Calculated properties

* an extra W atom in hydrogenated amorphous silicon nitride (SiN:H) with 20% H, mean over cells' lowest sites: r2SCAN (remark: not checked against measurements; the glass is a bond-switching model) trap level E_t − E_v (+1/+2) 0.63 eV, trap level E_t − E_v (0/+1) 1.58 eV
* cubic indium oxide, O–Sn complex (O_i–Sn_In), lowest formation energy configuration for each q: r2SCAN (remark: not checked against measurements) trap level E_t − E_v (-1/+1) 1.24 eV, pressure coefficient of the (+1/-1) charge transition level with respect to the valence band edge -4 meV/GPa, pressure dependence of the (+1/-1) level depth below E_C, d(E_C − E_T)/dP 37 meV/GPa
* 2H-molybdenum diselenide, Pd replacing Mo: r2SCAN+rVV10 with HSE06 band edges (remark: less sure for a partly filled d or f shell) trap level E_t − E_v (0/+1) 0.27 eV, trap depth E_c − E_t (0/+1) 1.13 eV, trap level E_t − E_v (-1/0) 0.69 eV, trap depth E_c − E_t (-1/0) 0.71 eV
* zinc-blende GaAs (F-43m), O on As's site next to a vacancy of Ga, net spin 2 μB at charge 0 and 1 μB at charge -1: HISS (remark: this method missed its lab check) trap level E_t − E_v (-1/0) 0.37 eV, trap depth E_c − E_t (-1/0) 1.35 eV
* MgZnO2 (Pmc21), B on Mg's site, an ordered alloy: DD-RSH-CAM + a hydrogenic model with r2SCAN's band mass (remark: the host's gap may be too wide; this method missed its lab check) trap level E_t − E_v (0/+1) 5.65 eV, trap depth E_c − E_t (0/+1) 0.08 eV
* tungsten trioxide (WO3) (P21/c), N replacing O, occupying 4e with 2 W neighbours at an average 1.97 Å: r2SCAN with HSE06 band edges + a polaron self-interaction correction (remark: the host's gap is unsure; this method missed its lab check) trap level E_t − E_v (-1/+4) 1.87 eV, trap depth E_c − E_t (-1/+4) 1.23 eV
* cobalt interstitial in amorphous Nb2O5, lowest-energy site per supercell, averaged over supercells: r2SCAN (remark: not checked against measurements; a learned potential made the glass) trap level E_t − E_v (+2/+3) 1.28 eV
* 3R-molybdenum disulfide (R3m), As at an interstitial site: G₀W₀@r2SCAN + r2SCAN+rVV10 relaxation energies (remark: a lower state may be missing; a charge may not be stable; not converged with the cell's size; not checked against measurements) trap level E_t − E_v (+1/+2) 0.31 eV
* anosovite-type tantalum(V) nitride, Ir replacing Ta, 8f position, CN = 6 (N), average neighbour distance 2.09 Å: G₀W₀@r2SCAN + r2SCAN relaxation energies (remark: spin-orbit coupling matters here, and is left out; less sure for a partly filled d or f shell; a charge may not be stable; not converged with the cell's size; not checked against measurements) trap level E_t − E_v (0/+1) 0.74 eV, trap level E_t − E_v (-1/0) 0.87 eV
* ordered Hf0.5Zr0.5O2 (Pc), H–Ta complex (H_i–Ta_Hf), ordered alloy, ground-state structure in each charge state: HSE06 (remark: not checked against measurements) trap level E_t − E_v (-1/0) 4.78 eV, pressure coefficient of the (0/-1) charge transition level with respect to the valence band edge 20 meV/GPa, pressure dependence of the (0/-1) level depth below E_C, d(E_C − E_T)/dP -9 meV/GPa
* monoclinic ZrO2 (P21/c), Fe on Zr's site, net spin 5 μB at charge +1 and 4 μB at charge 0: r2SCAN (remark: the spin is unsure; this method missed its lab check) trap level E_t − E_v (0/+1) 0.06 eV, trap depth E_c − E_t (0/+1) 4.09 eV
* wurtzite gallium nitride (P63mc), Mn–Ge complex (Mn_Ga–Ge_Ga), spin state with total moment 4 μB for defect charge +1 and 5 μB for defect charge 0: HSE06 trap level E_t − E_v (0/+1) 1.20 eV, trap depth E_c − E_t (0/+1) 2.01 eV
* zinc-blende ZnS (F-43m), Co at an interstitial site: r2SCAN with HSE06 band edges (remark: a lower state may be missing; less sure for a partly filled d or f shell; a charge may not be stable; the host's gap may be too narrow) trap level E_t − E_v (-1/0) 3.36 eV, trap depth E_c − E_t (-1/0) 0.02 eV
* zirconium silicate (ZrSiO4) (I41/amd), Rh replacing Zr: r2SCAN with HSE06 band edges (remark: less sure for a partly filled d or f shell; an unsure finite-size correction; the carriers may be the host's own; a charge may not be stable; the host's gap may be too narrow) trap level E_t − E_v (-4/-3) 5.96 eV, trap depth E_c − E_t (-4/-3) 0.49 eV
* monoclinic HfO2 (P21/c), N on O's site next to a vacancy of O, on the O site with 3 Hf neighbours at a mean 2.08 Å and the O site with 3 Hf neighbours at a mean 2.08 Å, net spin 0 μB at charge +3 and 1 μB at charge +2, in a metastable form at charge +2: HISS (remark: one charge is never the lowest (negative U); this method missed its lab check) trap level E_t − E_v (+2/+3) 4.33 eV, trap depth E_c − E_t (+2/+3) 2.24 eV
* 4H-silicon carbide, vacancy–Ge complex (V_C–Ge_Si), lowest formation energy configuration for each q: HSE06 (remark: not checked against measurements) trap level E_t − E_v (+1/+2) 1.68 eV, pressure coefficient of the (+2/+1) charge transition level with respect to the valence band edge -5 meV/GPa, pressure dependence of the (+2/+1) level depth below E_C, d(E_C − E_T)/dP 7 meV/GPa
* ferroelectric LiTaO3 (R3c), Ni on Ta's site: r2SCAN with HSE06 band edges (remark: less sure for a partly filled d or f shell; the carriers may be the host's own; a charge may not be stable; the host's gap is unsure; this method missed its lab check) trap level E_t − E_v (+2/+3) 0.91 eV, trap depth E_c − E_t (+2/+3) 4.53 eV
* yttrium aluminum garnet (YAG), Sc replacing Y: r2SCAN with HSE06 band edges (remark: less sure for a partly filled d or f shell; the carriers may be the host's own; a charge may not be stable; the host's gap may be too narrow) trap level E_t − E_v (-1/0) 5.95 eV, trap depth E_c − E_t (-1/0) 0.31 eV
* zinc-blende indium phosphide, In-on-P antisite, spin state with total moment 3 μB for defect charge +1 and 2 μB for defect charge 0: DD-r2SCAN trap level E_t − E_v (0/+1) 0.69 eV, trap depth E_c − E_t (0/+1) 0.78 eV
* ordered Ga0.75Al0.25P (P-43m), Re replacing Al, ordered alloy: r2SCAN with HSE06 band edges (remark: spin-orbit coupling matters here, and is left out; less sure for a partly filled d or f shell; a charge may not be stable) trap level E_t − E_v (+1/+2) 0.14 eV, trap depth E_c − E_t (+1/+2) 2.14 eV
* β-gallium oxide, vacancy–S complex (V_O–S_O), O sites with 3 Ga ligands, mean bond length 1.91 Å, and 4 Ga ligands, mean bond length 2.01 Å, net spin moment 0 μB when the charge is +2 and 1 μB when it is +1, metastable geometry at charge +1: DD-r2SCAN (remark: one charge is never the lowest (negative U)) trap level E_t − E_v (+1/+2) 4.83 eV, trap depth E_c − E_t (+1/+2) 0.71 eV
* Si2CN4 (Aea2), La on Si's site: DD-RSH-CAM (remark: less sure for a partly filled d or f shell; this method missed its lab check) trap level E_t − E_v (+1/+3) 1.08 eV, trap depth E_c − E_t (+1/+3) 6.38 eV, trap level E_t − E_v (0/+1) 1.37 eV, trap depth E_c − E_t (0/+1) 6.09 eV
* B4C (Cm), interstitial Pd: G₀W₀@r2SCAN + r2SCAN relaxation energies (remark: a lower state may be missing; less sure for a partly filled d or f shell; the host's gap may be too narrow; not converged with the cell's size; not checked against measurements) trap level E_t − E_v (0/+1) 0.76 eV
* lanthanum interstitial in amorphous Si4O5N2, lowest-energy site per supercell, averaged over supercells: DD-PBE0 on r2SCAN geometries (remark: not checked against measurements; a learned potential made the glass; charge or spin leaves the guest in some cells) trap level E_t − E_v (0/+1) 5.51 eV